Calculated properties

DFT (r2SCAN) predicts that a hafnium substitutional on titanium (6-fold site) in Ti5PdSb2 (C2/c, #15) (substitution level 1/20) has an a of 11.71 Å, a b-axis lattice constant of 10.47 Å, a c of 5.235 Å, an average distance from the impurity site to the 6 nearest atoms of 2.767 Å and a ΔV/V (per-atom volumes) of 1.030 %. DFT-PBEsol predicts that a (010) film of Y3Si (about 14 Å thick, with Sc for the outermost Y) has a mean NN distance of 2.851 Å, a thickness d from the bottommost to the topmost atom of 11.88 Å and a nearest-neighbour distance from a substitution site to the rest of the slab of 2.695 Å.